Calculations on a neutral Zn vacancy defect (next to 2 S and 2 Se) in Zn4SSe2Te [Amm2] (32-atom cell) with LDA yield a calculated largest energy gap near the Fermi level of 1.007 eV and a calculated electronic gap between occupied and empty levels of 0.000 eV. Calculations on substitutional Cd on the Na site in NaH3PNO3 [P63] (1 in 6) with PBEsol yield a net spin magnetization integrated over the cell of 1 μB and a largest local magnetic moment (spin contribution) of 0.331 μB. Calculations on the (110) surface of Sc4Te4Se [C2/m] (7.5 Å film) with SG4 (remark: doubtful: it includes the strain energy of another functional's geometry) yield a specific surface energy of 0.98 J/m^2. Calculations on Cu substituting for Sn in SnS2 [Fd-3m] (6.25% Cu) with DD-r2SCANH yield a net spin magnetization integrated over the cell of 1 μB and a largest local magnetic moment (spin contribution) of 0.256 μB. Calculations on a (110) slab of K3BP2 [C2/c] (12.3 Å film) with r2SCAN+D3(BJ) (remark: doubtful: it includes the strain energy of another functional's geometry) yield a specific surface energy of 0.35 J/m^2. With MACE-MPA-0 (machine-learned potential), we obtain for a neutral O vacancy defect (site 4 of 4) in Mg5Zn3O8 [P2/m] (32-atom cell, from the pure elements) a formation energy of 6.03 eV. Calculations on a (11-20) slab of Sc2O [P-3m1] (4.8 Å film) with HSE06 (remark: doubtful: it includes the strain energy of another functional's geometry) yield a specific surface energy of 1.21 J/m^2. With PBEsol, we obtain for SrPb3Cu2O6 [C2] a highest Γ-point phonon frequency of the simulation cell of 498.9 1/cm and a largest local magnetic moment (spin contribution) of 0.152 μB.